At the r2SCAN+rVV10 level, a neutral V_Ba center in monoclinic Ba6Te5 [#12] (site 8j at 0.25 0.17 0.25, Ba-rich) shows a unrelaxed formation energy of 2.35 eV and a change of net moment of 0.3 μB.
According to r2SCAN, the (100) surface of Sc2CrB6 [Pbam] (ending in B over half a plane of B and Sc) has a moment within spheres of topmost atoms (Cr) of 1.04 μB.
According to r2SCAN with HSE06 band edges, a F_i center in monoclinic Ba2F4O3W [#9] has a zero phonon line (electron capture at charge 0) of 3.51 eV, a relaxation energy (electron capture at charge 0) of 1.82 eV, an emission peak if radiative (electron capture at charge 0) of 1.70 eV and an emission width at 300 K (electron capture at charge 0) of 0.82 eV.
According to r2SCAN, a (110)-oriented orthorhombic As3Sc4Se surface [#65] (top layer half a plane of AsSe, then 2 Sc) has a surface energy of 1.48 J/m².
At the r2SCAN level, a (001)-oriented monoclinic Mg2Si10Sr11 surface [#12] (top layer half a plane of Sr, then Si) shows a surface energy of 0.86 J/m².
According to HSE06, interstitial H in Cu2HgIn2S5 [Cm] has a transition level above valence band (+1/0) of 0.74 eV and a transition level below conduction band (+1/0) of 0.00 eV.
According to r2SCAN+rVV10 with HSE06 band edges, O on As's site in RbGe3As3 [Pnma] (site 4c at 0.12 0.25 0.42) (remark: further charges may be stable) has a transition level above valence band (+1/-1) of 0.57 eV and a transition level below conduction band (+1/-1) of 0.65 eV.
According to r2SCAN+rVV10 with HSE06 band edges, a V_Sn center in tetragonal As4BeMgSn2 [#82] (site 2d at 0 0.5 0.75, in the growth that favours it most) (remark: further charges may be stable) has a formation energy with Fermi level at valence band top (charge +2) of 1.97 eV, a formation energy with Fermi level at valence band top (charge +1) of 2.09 eV, a formation energy with Fermi level at valence band top (charge 0) of 1.73 eV, a formation energy with Fermi level at valence band top (charge -1) of 3.23 eV, a formation energy with Fermi level at valence band top (charge -2) of 4.77 eV and a formation energy with Fermi level at valence band top (charge -3) of 5.99 eV.
According to r2SCAN+rVV10 with HSE06 band edges, Pr on Mg's site in Mg(NH3)2Cl2 [C2/m] (remark: The perfect crystal gains by a distortion that a defect or a carrier set off in another calculation, so it is probably unstable at 0 K, and these numbers are for the undistorted form) has an emission width at 300 K (hole capture at charge 0) of 0.57 eV.
At the r2SCAN+U level, triclinic LaMnO6SnSr [#1] shows a formation energy of -2.76 eV per atom.
According to r2SCAN, Ti and V on each other's sites in TiV2O7 [Pa-3] (charge: 0) has an energy to exchange two nearby atoms of 1.33 eV.
At the r2SCAN level, the (001) surface of Ca3GeO [Pnma] (ending in 2 Ca over Ca) (remark: The ionisation energy lies outside the usual range, so it may be wrong) shows a surface energy of 0.85 J/m².